Calculated properties

| Crystal | Space group | Case | Method | Result |
|---|---|---|---|---|
| Ti3Al5 | No. 47 | neutral Al-site vacancy (site 2 of 4), 32 atoms/cell | PBEsol | mean outward shift of the defect site's first shell of neighbours -0.022 Å; largest shift of a host atom 0.086 Å |
| SnGeSe2 | Cmc21 | (110) surface, 12.5 Å film | r²SCAN | surface energy 0.10 J/m2 |